First-principles data

Q: What does r2SCAN+rVV10 give for RbI3 in Pnma?
A: The specific heat c_v at 298 K is 0.212 J/(g K).

Task: estimate the HSE06 + spin-orbit coupling result for free holes in InScF6 in R-3 (remark: The holes are so heavy that they may hop rather than move in bands, which the calculation assumes).
Answer: 300 K Seebeck coefficient when doped to 1e+18 carriers per cubic centimeter 839 μV K⁻¹, 300 K Seebeck coefficient when doped to 1e+19 carriers per cubic centimeter 640 μV K⁻¹, 300 K Seebeck coefficient when doped to 1e+20 carriers per cubic centimeter 442 μV K⁻¹ and 300 K Seebeck coefficient when doped to 1e+21 carriers per cubic centimeter 246 μV K⁻¹